First-principles data

- Bi substituted at the W position in non-crystalline W₅₀Si₂₀N₃₀, avg. over sites: r2SCAN (remark: not checked against measurements; a learned potential made the glass; other atoms move most in some hops; some hops differ from the host atom's; only 1 site gave a value; sites were chosen for an easy hop of the host's atom) vacancy-assisted diffusion activation energy measured from the W self-diffusion value (difference of migration barriers, less the binding to the vacancy) -2.93 eV